First-principles data

Within HSE06, interstitial C near the SiO2/4H-SiC interfaces on both polar faces (model 3) (4.8 Å from interface 1 on the amorphous SiO2 side, Si face (0001) of 4H-SiC, q = +2: 1 O + 1 Si bonds, q = -2: 1 O + 2 Si bonds) (remark: one site in one model; includes a wider rearrangement of the stack; the defect moves or rebonds away from this site; its depth differs with its charge; this method missed its lab check) is found to have a position of the +2/0 charge transition level relative to the valence-band maximum of 4H-SiC of 0.38 eV, a depth of the +2/0 charge transition level below the conduction band edge of 4H-SiC of 2.75 eV, a thermodynamic transition level ε(+2/0) relative to the valence band maximum of amorphous SiO2 of 3.04 eV and an E_C − E_t (+2/0, a-SiO2) of 4.43 eV.